Simulation summary

formula & space group & system & method & remark & result \\
\hline
Rb2Li2SiO4 & P-1 & Li on Rb's site, site 2i at 0.29 0.73 0.02 & r2SCAN with HSE06 band edges & - & zero phonon line (electron capture at charge +1) 4.62 eV; relaxation energy (electron capture at charge +1) 1.33 eV; mean phonon energy (electron capture at charge +1) 68 meV; classical barrier to nonradiative capture (electron capture at charge +1) 2.04 eV; emission peak if radiative (electron capture at charge +1) 3.29 eV; emission width at 300 K (electron capture at charge +1) 0.76 eV \\
ZrS2 & P63mc & self-trapped electron & r2SCAN+rVV10 & no self-trapped carrier was found & trapping energy 0.00 eV \\
Tb6CoTe2 & Pmc21 & (010) surface, ending in Tb over Te & r2SCAN+rVV10 & - & outer atoms move out from slab middle (Tb) -0.14 Å \\
Mo2EuTlO8 (201) surface & P4/nnc & outermost layer O (out of Mo2O2), subsurface O, a half layer of Mo2O2, O, O, TlEu, O, O, O, Mo2O (out of Mo2O2) and O, from the bulk band edges & DFT (r2SCAN) & - & ionization potential 7.76 eV \\
kotoite-type cadmium orthoborate & - & (001) face, top layer Cd, then 2 O, from the bulk band edges & hybrid DFT (HSE06) & - & ionization potential 5.93 eV \\
Sc$_2$O$_2$S (scandium oxysulfide) & P6$_3$/mmc, no. 194 & Ni$_\text{Sc}$ defect & r2SCAN with HSE06 band edges & - & emission width at 300 K (hole capture at charge -2) 0.52 eV \\
Ag$_2$Ga$_2$Se$_3$S & C2, no. 5 & v$_\text{S}$ defect & r2SCAN with HSE06 band edges & - & zero phonon line (hole capture at charge -1) 1.44 eV; relaxation energy (hole capture at charge -1) 0.23 eV; mean phonon energy (hole capture at charge -1) 18 meV; lower bound on the Huang Rhys factor (hole capture at charge -1) 12.7; classical barrier to nonradiative capture (hole capture at charge -1) 1.56 eV; emission peak if radiative (hole capture at charge -1) 1.21 eV \\
Sn$_3$Se$_4$ & R$\bar{3}$m, no. 166 & (0001) face, top layer Se, then Sn & r2SCAN+rVV10 & - & outer atoms move out from slab middle (Se) 0.01 Å \\